DFT results

PdTeSe(010) surface in P2<sub>1</sub>/m, 9.8-Å-thick slab by HLE17 → density of electronic states g(E) within roughly 0.2 eV on either side of the Fermi level 0.390 states/eV per atom
Al<sub>5</sub>NiCo<sub>4</sub> in P4/mmm by HISS → density of electronic states g(E) within roughly 0.2 eV on either side of the Fermi level 0.211 states/eV per atom
AuInSn2 in R3m by PBEsol → density of electronic states g(E) within roughly 0.2 eV on either side of the Fermi level 0.429 states/eV per atom, Fermi-surface average of v<sub>F</sub> 9.497 10⁵ m/s
Sn<sub>6</sub>Au<sub>3</sub>Pd(001) surface in P2<sub>1</sub>/c, 14.4-Å-thick slab by HSE06 → density of electronic states g(E) within roughly 0.2 eV on either side of the Fermi level 0.354 states/eV per atom